DFT results

Calculations on C6H2BrF3 in Pc, #7 with r²SCAN+rVV10 yield a field gradient Vzz (Br) of 83.1 ×10²¹ V/m², a field gradient's asymmetry (Br) of 0.07, a quadrupole coupling size (Br) of 621 MHz and a highest NQR line (Br) of 310 MHz.
With DFT (r2SCAN), we obtain for YbAg2Si2 in I4/mmm, #139 a states at the Fermi level of 0.45 per eV per atom.
With DFT (r2SCAN), we obtain for BaPt2As2 in P2_1/m, #11 a field gradient Vzz (Ba) of -3.07 ×10²¹ V/m², a field gradient's asymmetry (Ba) of 0.20, a quadrupole coupling size (Ba) of 17.5 MHz and a highest NQR line (Ba) of 8.83 MHz.
Calculations on CrS2IO8 in C2/m with r²SCAN+U shifted to the HSE06 gap yield a refractive index at 589 nm (at 32° from c) of 1.70, a refractive index at 589 nm (along b) of 1.72 and a refractive index at 589 nm (at 44° from a) of 1.93.
With DFT (r2SCAN), we obtain for Nb2PdCu in P4/mmm, #123 a permittivity at 633 nm (ε1) of -14 and a permittivity at 633 nm (ε2) of 18.
With DFT (r2SCAN), we obtain for the 119Sn Mössbauer spectrum of ScRuSn in P4/nmm an isomer shift against CaSnO3 or SnO2 (Sn) of 1.71 mm/s, a quadrupole splitting (Sn) of 0.37 mm/s, a field gradient Vzz (Sn) of -4.52 ×10²¹ V/m² and a field gradient's asymmetry (Sn) of 0.00.
With hybrid DFT (HSE06), we obtain for La3Bi13Ti12O48 in P1, #1 a calculated band gap of 3.76 eV.
Calculations on Y5Ga3 in P4/ncc, #130 with DFT (r2SCAN) yield an electrons per atom (filled shells, Y 4d) of 1.9, a band centre from the Fermi level (filled shells, Y 4d) of -1.54 eV, an electrons per atom (filled shells, Ga 4s) of 1.2, a band centre from the Fermi level (filled shells, Ga 4s) of -6.23 eV, an electrons per atom (filled shells, Ga 4p) of 2.6 and a band centre from the Fermi level (filled shells, Ga 4p) of -1.64 eV.